Calculated properties

Compound; Symmetry; Case; Theory; Remark; Result
gallium(III) nitride; -; iron-zinc pair (Fe_{Ga}–Zn_{Ga}), total magnetization (μB): 4 for q = 0, 5 for q = -1, metastable minimum for q = 0; r²SCAN; such values missed their lab check; luminescence band width at 0 K for capture of an electron by the defect with charge 0 0.40 eV
clean GaP(110); -; reaction Te (adatom) + P (top layer) → Te (top layer) + P (adatom) (incorporation of an adatom), 1.25 nm² cell; r²SCAN+rVV10; not checked against measurements; E_inc, negative when favourable 0.26 eV
boron nitride; F4̄3m; sulfur-silicon pair (S_{N}–Si_{B}), charge 0, Cs symmetry, atom: the defect's Si, with 3 N, 1 B and 1 S as neighbours; r²SCAN; may depend on the cell's size and k-points; "Einstein frequency along the stiffest axis (all other atoms fixed) 701 cm⁻¹; Einstein-oscillator wavenumber ν̃_E for one atom vibrating along its second-stiffest axis in an otherwise rigid lattice 623 cm⁻¹; Einstein wavenumber along the softest principal axis (all other atoms fixed) 598 cm⁻¹"
reactant complex of the gas-phase protolysis SiH2(N(CH3)2)(OH) + H2O → SiH(N(CH3)2)(OH)2 + H2; -; spin multiplicity 1; ωB97X-D3(BJ); -; "r_Si–H (bond cleaved in the reaction) 1.49 Å; Si-H Mayer bond order (bond broken by the reaction) 0.94; r_H–O (bond cleaved in the reaction) 0.98 Å; H-O Mayer bond order (bond broken by the reaction) 0.97; distance between the Si and O atoms that become bonded in the reaction 3.29 Å; MBO(Si–O) for the bond formed during the reaction 0.05"
magnesia; -; boron-scandium pair (B_{Mg}–Sc_{Mg}), charge -1, spin 1/2, about Cs symmetry, nucleus: O with 5 Mg at 1.96 to 2.06 Å, 2.73 Å from the atom with the most spin, mean of 2 alike; HSE06; -; "¹⁷O isotropic hyperfine coupling constant -38.7 MHz; ¹⁷O dipolar hyperfine coupling T (A∥ = a_iso + 2T) -4.55 MHz; ¹⁷O quadrupole coupling constant 1.53 MHz; EFG asymmetry parameter η 0.03; site spin magnetisation (Voronoi-cell integration) 0.038 electrons; atomic s spin population ρs (PAW sphere) 0.004 electrons"
In-Ga-Zn oxide (amorphous, 3:2:1 metal atomic ratio); -; In atom (bonded to 6 O at 2.10 to 2.34 Å), no defects, quench #8; LAK on r²SCAN geometries; "such values missed their lab check, which had only other elements; a learned potential made the glass"; indium-115 quadrupolar coupling C_Q 178 MHz
amorphous oxide of In and Zn in the atomic ratio 1:2; -; mean spectrum of 8 random O atoms, quenched, defect-free, sample ID 4, 1 eV broadening applied, energy calibrant: measured ZnO peak; LAK with a full core hole on r²SCAN geometries; "not checked against measurements; a learned potential made the glass"; maximum cross section σ_max of the sole O K-edge absorption peak 0.94 Mb
In-Ga-Zn oxide (amorphous, 1:2:1 metal atomic ratio); -; "O atom (bonded to 2 In and 1 Ga; 2.33 Å from the defect) at interstitial H (charge -1; as a hydroxyl; nearest metals Ga at 2.4 Å, Ga at 2.4 Å, In at 2.8 Å, Ga at 2.9 Å and Ga at 3.0 Å)"; r²SCAN; "not checked against measurements; a learned potential made the glass; it may ionize in a larger cell; metals trap two of the electrons, and in HSE06 such forms are almost never as stable as charge +1; includes a lasting rearrangement of the glass; without the cell's charged background, about 0.2 eV higher per unit of positive charge; with the core hole its sign may differ"; "initial-state O 1s core-level binding energy shift relative to the O average in the defect-free film -0.43 eV; O 1s BE shift (initial state only, same atom, defective minus pristine) -0.20 eV"